First-principles data

Compound & Symmetry & Theory & m_e* (DOS) [m_e] & N_C (300 K) [per cm³] & gap to the next-higher conduction band [eV] & Effective hole mass [m_e] & Hole DOS effective mass [m_e] & N_V (300 K) [per cm³] \\
\hline
orthorhombic C2H8I3NSn & Pna21, orthorhombic & r2SCAN+rVV10 & 4.1 & 2.1e+20 & 0.00 & 1.5 & 2.0 & 7.1e+19 \\